DFT results

DFT-PBE run on monoclinic Al₂GaInSb₄ [Pm, no. 6] finished: formation energy = -0.13 eV per atom
DFT-PBE run on orthorhombic SnZrMg₁₄ [Amm2, no. 38] finished: volume = 22.7 Å³ per atom
SevenNet-l3i5 (machine-learned potential) run on monoclinic SnCdAu₁₀ [C2, no. 5] finished: shear modulus (Hill average) = 9.82 GPa, Young's modulus (Hill average) = 28.61 GPa
DFT-PBE run on monoclinic Co₂RuZrSi₄ [Pm, no. 6], at 8 GPa finished: volume = 13.1 Å³ per atom